Calculated properties

With ωB97M-V/SMD//B3LYP-D4, we obtain for hydrolytic cleavage of the silicon–germanium bond of the SiGe model compound SiH(GeH3)F-GeH3 by H2O in an aqueous medium (microsolvated by 3 additional waters, in pure water, associative channel) (remark: this method missed its lab check; ωB97M-V's barriers for Ge and SiGe are far above those from measured etch rates) a Gibbs energy barrier at 25 °C (largest rise from the reactants or any minimum reached first) of 72.0 kJ/mol and a log10 of the Eyring rate per bond in s⁻¹ (25 °C, in pure water) of 0.2.
With ωB97M-V/C-PCM//B3LYP-D4, we obtain for Si–O bond cleavage in Si(OH)3-OGa(OH)2(H2O) (gallium silicate cluster model) by H3PO4 in aqueous solution (3 additional explicit H₂O, etchant at 1 mol L⁻¹, associative reaction path) (remark: this method missed its lab check; the metal has fewer neighbors than in many solids, so may react far more easily than its film; the metal may hold too few waters; forms with a further bridge, which can be much lower, were left out) a Gibbs energy barrier at 25 °C (largest rise from the reactants or any minimum reached first) of 73.2 kJ/mol and a log10 of the Eyring rate per bond in s⁻¹ (25 °C, 1 mol/L of etchant) of 0.0.
With LC-ωPBE-D3(BJ)/SMD//B3LYP-D4, we obtain for the reaction of the HF2⁻ ion with Ge(SiH3)(OH)2-H (a cluster model of SiGe) in water that breaks the Ge-H bond (3 additional explicit H₂O, etchant at 1 mol L⁻¹, associative reaction path) (remark: this method missed its lab check; ωB97M-V's barriers for Ge and SiGe are far above those from measured etch rates) a Gibbs energy barrier at 25 °C (largest rise from the reactants or any minimum reached first) of 118.0 kJ/mol and a log10 of the Eyring rate per bond in s⁻¹ (25 °C, 1 mol/L of etchant) of -7.9.
Calculations on Ge-H oxidation in Ge(SiH3)F2-H (SiGe model cluster) by CH3COOOH(aq) (3 additional explicit water molecules, 1 M etchant, stepwise oxidation, alternative to the lowest pathway found) with LC-ωPBE-D3(BJ)/SMD//B3LYP-D4 (remark: this method missed its lab check; rough, as a constrained structure stands in for a saddle; ωB97M-V's barriers for Ge and SiGe are far above those from measured etch rates) yield a Gibbs energy barrier at 25 °C (largest rise from the reactants or any minimum reached first) of 160.4 kJ/mol.
With r2SCAN-D4/SMD//B3LYP-D4, we obtain for the aqueous cleavage of the Si-H bond of Si(SiH3)3-H (a cluster model of silicon) by OH⁻ with N(CH3)4⁺ (3 additional explicit water molecules, 1 M preassociated etchant, associative pathway) (remark: this method missed its lab check) a Gibbs energy barrier at 25 °C (largest rise from the reactants or any minimum reached first) of 69.2 kJ/mol and a log10 of the Eyring rate per bond in s⁻¹ (25 °C, 1 mol/L of preassociated etchant) of 0.7.
With ωB97M-V/SMD//B3LYP-D4, we obtain for acidic Si-O hydrolysis of Si(OH)3-OAl(OH)2(H2O) (Al silicate cluster) with H3O⁺(aq) (plus 3 explicit H2O, etchant conc. 1 M, proceeding associatively on a path other than the lowest found) (remark: this method missed its lab check; the metal has fewer neighbors than in many solids, so may react far more easily than its film; the metal may hold too few waters; forms with a further bridge, which can be much lower, were left out) a Gibbs energy barrier at 25 °C (largest rise from the reactants or any minimum reached first) of 82.7 kJ/mol.
Calculations on the aqueous cleavage of the Si-O bond of Si(CH(CH3)2)(OH)2-OSiH3 (a cluster model of a low-k film or a silane's monolayer) by water (microsolvated by 3 additional waters, in pure water, associative channel) with LC-ωPBE-D3(BJ)/SMD//B3LYP-D4 (remark: this method missed its lab check) yield a Gibbs energy barrier at 25 °C (largest rise from the reactants or any minimum reached first) of 112.8 kJ/mol and a log10 of the Eyring rate per bond in s⁻¹ (25 °C, in pure water) of -7.0.
Calculations on the oxidative attack of H2O2 on the Ga–As bond of the Ga(OH)2(H2O)–AsH2 cluster model of GaAs in water (1 further explicit water, etchant at 1 mol/L, multistep oxidation) with ωB97M-V/C-PCM//B3LYP-D4 (remark: this method missed its lab check; B3LYP-D4 and ωB97M-V disagree, so the saddle may be misplaced; probably too high, as this functional overestimates saddles with a long O-O bond; the metal has fewer neighbors than in many solids, so may react far more easily than its film; the metal may hold too few waters; ωB97M-V's barriers on metals are below measured ones) yield a Gibbs energy barrier at 25 °C (largest rise from the reactants or any minimum reached first) of 113.6 kJ/mol and a log10 of the Eyring rate per bond in s⁻¹ (25 °C, 1 mol/L of etchant) of -7.1.
With r2SCAN-D4/SMD//B3LYP-D4, we obtain for the cleavage of the Si–O bond by aqueous HF2⁻ in the Si(OSiH3)2F-OSiH3 cluster model of SiO2 (microsolvated by 3 additional waters, etchant at 1 mol L⁻¹, second alternative to the lowest-energy path found, associative mechanism) (remark: this method missed its lab check) a Gibbs energy barrier at 25 °C (largest rise from the reactants or any minimum reached first) of 47.2 kJ/mol.
Calculations on the aqueous cleavage of the Si-N bond of Si(OH)2-NH in the ring Si(OH)2NH(SiH2NH)3 (a cluster model of silicon nitride) by F⁻ (plus 3 explicit H2O, etchant conc. 1 M, proceeding associatively on a path other than the lowest found) with ωB97M-V/SMD//B3LYP-D4 (remark: this method missed its lab check; ωB97M-V's Si-N barriers are far below those from measured etch rates) yield a Gibbs energy barrier at 25 °C (largest rise from the reactants or any minimum reached first) of 80.4 kJ/mol.
With r2SCAN-D4/SMD//B3LYP-D4, we obtain for the aqueous cleavage of the Si-O bond of Si(OSiH3)2(CH3)-OSiH3 (a cluster model of a low-k organosilicate) by H2O2 (keeping its O-O bond) (3 additional explicit H₂O, etchant at 1 mol L⁻¹, associative reaction path) (remark: this method missed its lab check) a Gibbs energy barrier at 25 °C (largest rise from the reactants or any minimum reached first) of 96.6 kJ/mol and a log10 of the Eyring rate per bond in s⁻¹ (25 °C, 1 mol/L of etchant) of -4.1.
With r2SCAN-D4/SMD//B3LYP-D4, we obtain for the aqueous-phase peracetic acid oxidation of the Ge-Si bond in a GeH(SiH3)(OH)-SiH3 cluster representing SiGe (explicit solvation by 3 further H2O, 1 mol/L etchant, a pathway other than the lowest identified, oxidation proceeding in one step) (remark: this method missed its lab check; ωB97M-V's barriers for Ge and SiGe are far above those from measured etch rates) a Gibbs energy barrier at 25 °C (largest rise from the reactants or any minimum reached first) of 54.0 kJ/mol.
Calculations on the aqueous cleavage of the Si-O bond of Si(OPO(OH)2)(OSiH3)2-OSiH3 (a cluster model of SiO2) by H3PO4 (3 further explicit waters, etchant at 1 mol/L, an alternative to the lowest path found, associative path) with ωB97M-V/SMD//B3LYP-D4 (remark: this method missed its lab check) yield a Gibbs energy barrier at 25 °C (largest rise from the reactants or any minimum reached first) of 45.7 kJ/mol.
Calculations on Si-H bond oxidation by H2O2 in water (SiGe cluster model SiH(GeH3)F-H) (extra explicit H2O: 3, etchant: 1 mol/L, reaction type: multistep oxidation) with LC-ωPBE-D3(BJ)/SMD//B3LYP-D4 (remark: this method missed its lab check) yield a Gibbs energy barrier at 25 °C (largest rise from the reactants or any minimum reached first) of 123.2 kJ/mol and a log10 of the Eyring rate per bond in s⁻¹ (25 °C, 1 mol/L of etchant) of -8.8.
Calculations on the aqueous oxidation of the Si-Si bond of SiH2(OH)-SiH2BH3⁻ (a cluster model of boron-doped silicon) by H2O2 (extra explicit H2O: 3, etchant: 1 mol/L, reaction type: multistep oxidation) with LC-ωPBE-D3(BJ)/SMD//B3LYP-D4 (remark: this method missed its lab check) yield a Gibbs energy barrier at 25 °C (largest rise from the reactants or any minimum reached first) of 146.0 kJ/mol and a log10 of the Eyring rate per bond in s⁻¹ (25 °C, 1 mol/L of etchant) of -12.8.
Calculations on the Si-N bond-breaking reaction in wet etching of silicon nitride by aqueous HF plus H3O⁺ (cluster model Si(NHSiH3)(OH)2-NHSiH3) (3 additional explicit water molecules, 1 M preassociated etchant, alternative associative pathway, not the lowest path found) with ωB97M-V/SMD//B3LYP-D4 (remark: this method missed its lab check; rough, as a constrained structure stands in for a saddle; ωB97M-V's Si-N barriers are far below those from measured etch rates) yield a Gibbs energy barrier at 25 °C (largest rise from the reactants or any minimum reached first) of 37.5 kJ/mol.
With ωB97M-V/SMD//B3LYP-D4, we obtain for ethylenediamine-promoted aqueous Si-C bond breaking by H2O in the SiF3-CH3 cluster model of low-k carbon-doped oxide (3 additional explicit H₂O, etchant at 1 mol L⁻¹, associative reaction path) (remark: this method missed its lab check) a Gibbs energy barrier at 25 °C (largest rise from the reactants or any minimum reached first) of 136.9 kJ/mol, a log10 of the Eyring rate per bond in s⁻¹ (25 °C, 1 mol/L of etchant) of -11.2 and a log10 of the second-order Eyring rate constant per bond in L mol⁻¹ s⁻¹ (25 °C, dilute limit) of -6.9.
With ωB97M-V/SMD//B3LYP-D4, we obtain for the aqueous cleavage of the Zn-O bond of Zn(OH)(H2O)2-OSn(OH)3 (a cluster model of an oxide of In, Ga, Zn or Sn, such as IGZO or ITO) by H2O2 (keeping its O-O bond) (3 further explicit waters, etchant at 1 mol/L, an alternative to the lowest path found, a path on which the metal first binds the new group) (remark: this method missed its lab check; rough, as a constrained structure stands in for a saddle; the metal has fewer neighbors than in many solids, so may react far more easily than its film; the metal may hold too few waters; ωB97M-V's barriers on metals are below measured ones; forms with a further bridge, which can be much lower, were left out) a Gibbs energy barrier at 25 °C (largest rise from the reactants or any minimum reached first) of 35.3 kJ/mol.
Calculations on the aqueous cleavage of the Ge-Si bond of Ge(OH)2F-SiH3 (a cluster model of SiGe) by HF (3 further explicit waters, etchant at 1 mol/L, associative path) with LC-ωPBE-D3(BJ)/SMD//B3LYP-D4 (remark: this method missed its lab check; ωB97M-V's barriers for Ge and SiGe are far above those from measured etch rates) yield a Gibbs energy barrier at 25 °C (largest rise from the reactants or any minimum reached first) of 196.1 kJ/mol and a log10 of the Eyring rate per bond in s⁻¹ (25 °C, 1 mol/L of etchant) of -21.6.
Calculations on Si cluster model SiH2(OH)-SiH2F undergoing Si-Si oxidation by aqueous peroxyacetic acid (extra explicit H2O: 3, etchant: 1 mol/L, reaction type: multistep oxidation) with r2SCAN-D4/SMD//B3LYP-D4 (remark: this method missed its lab check) yield a Gibbs energy barrier at 25 °C (largest rise from the reactants or any minimum reached first) of 21.8 kJ/mol and a log10 of the Eyring rate per bond in s⁻¹ (25 °C, 1 mol/L of etchant) of 9.0.
With PBE0-D3(BJ)/SMD//B3LYP-D4, we obtain for the aqueous cleavage of the Si-Ge bond of SiH2(GeH3)-GeH3 (a cluster model of SiGe) by OH⁻ (3 further explicit waters, etchant at 1 mol/L, associative path) (remark: this method missed its lab check; ωB97M-V's barriers for Ge and SiGe are far above those from measured etch rates) a Gibbs energy barrier at 25 °C (largest rise from the reactants or any minimum reached first) of 55.9 kJ/mol and a log10 of the Eyring rate per bond in s⁻¹ (25 °C, 1 mol/L of etchant) of 3.0.
Calculations on Ge–N bond cleavage in Ge(OH)3-NHGe(OH)3 (a cluster model of the oxidized germanium nitride surface) by F⁻ in aqueous solution (3 additional explicit H₂O, etchant at 1 mol L⁻¹, associative reaction path) with PBE0-D3(BJ)/SMD//B3LYP-D4 (remark: this method missed its lab check) yield a Gibbs energy barrier at 25 °C (largest rise from the reactants or any minimum reached first) of 45.0 kJ/mol and a log10 of the Eyring rate per bond in s⁻¹ (25 °C, 1 mol/L of etchant) of 4.9.
With ωB97M-V/C-PCM//B3LYP-D4, we obtain for the splitting of the Si–O linkage of Si(NHSiH3)(OSiH3)(OH)-OSiH3 (a molecular model of silicon oxynitride) by a molecule of H3PO4 in aqueous media (3 additional explicit H₂O, etchant at 1 mol L⁻¹, associative reaction path) (remark: this method missed its lab check) a Gibbs energy barrier at 25 °C (largest rise from the reactants or any minimum reached first) of 68.7 kJ/mol and a log10 of the Eyring rate per bond in s⁻¹ (25 °C, 1 mol/L of etchant) of 0.8.
With DLPNO-CCSD(T)/CBS//B3LYP-D4 plus ωB97M-V/SMD solvation, we obtain for the aqueous cleavage of the Si-O bond of SiF3-OSiH3 (a cluster model of SiO2) by F⁻ with NH4⁺ (3 further explicit waters, etchant at 1 mol/L, its parts already together, associative path) (remark: this method missed its lab check) a Gibbs energy barrier at 25 °C (largest rise from the reactants or any minimum reached first) of 49.6 kJ/mol and a log10 of the Eyring rate per bond in s⁻¹ (25 °C, 1 mol/L of preassociated etchant) of 4.1.
With LC-ωPBE-D3(BJ)/SMD//B3LYP-D4, we obtain for the aqueous-phase hydrolysis of the Ge-O linkage by H3O⁺ in the Ge(OH)2F-OGe(OH)3 cluster representing GeO2 (3 additional explicit H₂O, etchant at 1 mol L⁻¹, associative reaction path) (remark: this method missed its lab check; probably too high, as the hydronium must stay beside the bond) a Gibbs energy barrier at 25 °C (largest rise from the reactants or any minimum reached first) of 53.7 kJ/mol and a log10 of the Eyring rate per bond in s⁻¹ (25 °C, 1 mol/L of etchant) of 3.4.
With LC-ωPBE-D3(BJ)/SMD//B3LYP-D4, we obtain for the aqueous cleavage of the Si-N bond of Si(NH2)-NH at a corner of the cage Si4(NH)6, whose other corners bear H (a cluster model of silicon nitride) by water (microsolvated by 3 additional waters, in pure water, associative channel) (remark: this method missed its lab check; ωB97M-V's Si-N barriers are far below those from measured etch rates) a Gibbs energy barrier at 25 °C (largest rise from the reactants or any minimum reached first) of 74.7 kJ/mol and a log10 of the Eyring rate per bond in s⁻¹ (25 °C, in pure water) of -0.3.
With LC-ωPBE-D3(BJ)/SMD//B3LYP-D4, we obtain for HF-assisted hydrolysis of the B-O bond in B(OH)2-OSi(OH)3 (a borosilicate glass cluster model) in aqueous solution (3 additional explicit H₂O, etchant at 1 mol L⁻¹, associative reaction path) (remark: this method missed its lab check) a Gibbs energy barrier at 25 °C (largest rise from the reactants or any minimum reached first) of 56.6 kJ/mol and a log10 of the Eyring rate per bond in s⁻¹ (25 °C, 1 mol/L of etchant) of 2.9.
Calculations on HF-induced Si–Si bond breaking in water at a SiHF-Si edge position of the H-passivated Si10 cage mimicking Si(100) (plus 3 explicit H2O, etchant conc. 1 M, proceeding associatively on a path other than the lowest found) with r2SCAN-D4/SMD//B3LYP-D4 (remark: this method missed its lab check) yield a Gibbs energy barrier at 25 °C (largest rise from the reactants or any minimum reached first) of 76.0 kJ/mol.
With PBE0-D3(BJ)/SMD//B3LYP-D4, we obtain for the aqueous oxidation of the Si-As bond of SiH2(OH)-AsH2 (a cluster model of arsenic-doped silicon) by H2O2 (3 additional explicit water molecules, 1 M etchant, stepwise oxidation, alternative to the lowest pathway found) (remark: this method missed its lab check) a Gibbs energy barrier at 25 °C (largest rise from the reactants or any minimum reached first) of 98.9 kJ/mol.
Calculations on the aqueous cleavage of the Si-C bond of Si(CH3)3-CH3 (a cluster model of a low-k organosilicate) by F⁻ (3 further explicit waters, etchant at 1 mol/L, direct path with no adduct) with ωB97M-V/SMD//B3LYP-D4 (remark: this method missed its lab check; B3LYP-D4 and ωB97M-V disagree, so the saddle may be misplaced) yield a Gibbs energy barrier at 25 °C (largest rise from the reactants or any minimum reached first) of 193.7 kJ/mol, a log10 of the Eyring rate per bond in s⁻¹ (25 °C, 1 mol/L of etchant) of -21.1 and a log10 of the second-order Eyring rate constant per bond in L mol⁻¹ s⁻¹ (25 °C, dilute limit) of -21.1.
With LC-ωPBE-D3(BJ)/SMD//B3LYP-D4, we obtain for the Ge–F cleavage reaction of Ge(OH)3-F with OH⁻ in water (plus 3 explicit H2O, etchant conc. 1 M, proceeding associatively on a path other than the lowest found) (remark: this method missed its lab check) a Gibbs energy barrier at 25 °C (largest rise from the reactants or any minimum reached first) of 27.8 kJ/mol.
With ωB97M-V/SMD//B3LYP-D4, we obtain for Hf–O bond cleavage in Hf(OH)3-OHf(OH)3 (a cluster model of HfO2) by Cl⁻ in aqueous solution (pathway with the entering group first bound to the metal, at 1 M etchant with 3 more explicit waters) (remark: this method missed its lab check; the metal has fewer neighbors than in many solids, so may react far more easily than its film; the metal may hold too few waters; ωB97M-V's barriers on metals are below measured ones; forms with a further bridge, which can be much lower, were left out) a Gibbs energy barrier at 25 °C (largest rise from the reactants or any minimum reached first) of 64.1 kJ/mol and a log10 of the Eyring rate per bond in s⁻¹ (25 °C, 1 mol/L of etchant) of 1.6.